Calculated properties

Formula & Symmetry & Method & Remark & Result \\
\hline
W3MoTe8 & P-6m2 & r2SCAN+SOC & The undoped crystal's own electrons and holes change the coefficient by 10 μV/K or more up to 10¹⁸ per cm³ at 600 K and up to 10¹⁹ at 900 K, and the second set's often at heavier doping and lower temperature too. Those values hang on the gap, and on giving electrons and holes the same relaxation time. r2SCAN usually makes a gap too narrow & intrinsic charge-carrier density (n_i, 600 K) 1.2e+17 cm^-3; intrinsic charge-carrier density (n_i, 900 K) 2.6e+18 cm^-3 \\
TaCu3Se2S2 & Cmm2 & r2SCAN+SOC & - & intrinsic charge-carrier density (n_i, 900 K) 3.1e+15 cm^-3 \\
Nb2PdS5 & C2/m & r2SCAN+SOC & The undoped crystal's own electrons and holes change the coefficient by 10 μV/K or more up to 10²¹ per cm³ at 300 K, up to 10²¹ at 600 K and up to 10²¹ at 900 K, and the second set's often at heavier doping and lower temperature too. Those values, of which some even have their sign reversed, hang on the overlap, and on giving electrons and holes the same relaxation time. r2SCAN can close a real gap. HSE06 gives these bands no gap & intrinsic charge-carrier density (n_i, 300 K) 5e+20 cm^-3; intrinsic charge-carrier density (n_i, 600 K) 6.3e+20 cm^-3; intrinsic charge-carrier density (n_i, 900 K) 7.9e+20 cm^-3 \\
Cu2ThSi2 & I4/mmm & r2SCAN+SOC & The undoped crystal's own electrons and holes change the coefficient by 10 μV/K or more up to 10²¹ per cm³ at 300 K, up to 10²¹ at 600 K and up to 10²¹ at 900 K, and the second set's often at heavier doping and lower temperature too. Those values, of which some even have their sign reversed, hang on the overlap, and on giving electrons and holes the same relaxation time. r2SCAN can close a real gap & intrinsic charge-carrier density (n_i, 300 K) 1.8e+21 cm^-3; intrinsic charge-carrier density (n_i, 600 K) 1.9e+21 cm^-3; intrinsic charge-carrier density (n_i, 900 K) 2e+21 cm^-3 \\
MoTe4Br & P-1 & HSE06+SOC & - & intrinsic charge-carrier density (n_i, 600 K) 6.9e+14 cm^-3; intrinsic charge-carrier density (n_i, 900 K) 9.2e+16 cm^-3 \\
β-silver gallium oxide & - & r2SCAN+SOC & The undoped crystal's own electrons and holes change the coefficient by 10 μV/K or more up to 10¹⁹ per cm³ at 600 K and up to 10²⁰ at 900 K, and the second set's often at heavier doping and lower temperature too. Those values, of which some even have their sign reversed, hang on the gap, and on giving electrons and holes the same relaxation time. r2SCAN usually makes a gap too narrow. HSE06 gives these bands a gap of 1.78 eV; The holes are so heavy that they may hop rather than move in bands, which the calculation assumes & intrinsic charge-carrier density (n_i, 600 K) 3.6e+17 cm^-3; intrinsic charge-carrier density (n_i, 900 K) 5e+18 cm^-3 \\
Cd3ZnO4 & Pmn21 & r2SCAN+SOC & The undoped crystal's own electrons and holes change the coefficient by 10 μV/K or more up to 10¹⁸ per cm³ at 300 K, up to 10¹⁹ at 600 K and up to 10²⁰ at 900 K, and the second set's often at heavier doping and lower temperature too. Those values, of which some even have their sign reversed, hang on the gap, and on giving electrons and holes the same relaxation time. r2SCAN usually makes a gap too narrow. HSE06 gives these bands a gap of 1.29 eV & intrinsic charge-carrier density (n_i, 300 K) 4.3e+16 cm^-3; intrinsic charge-carrier density (n_i, 600 K) 1.8e+18 cm^-3; intrinsic charge-carrier density (n_i, 900 K) 8.3e+18 cm^-3 \\
Ni4Ti3Sb4 & I-42m & r2SCAN+SOC & The undoped crystal's own electrons and holes change the coefficient by 10 μV/K or more up to 10¹⁸ per cm³ at 600 K and up to 10²⁰ at 900 K, and the second set's often at heavier doping and lower temperature too. Those values, of which some even have their sign reversed, hang on the gap, and on giving electrons and holes the same relaxation time. HSE06 gives these bands a gap of 0.81 eV & intrinsic charge-carrier density (n_i, 600 K) 3.6e+17 cm^-3; intrinsic charge-carrier density (n_i, 900 K) 7.8e+18 cm^-3 \\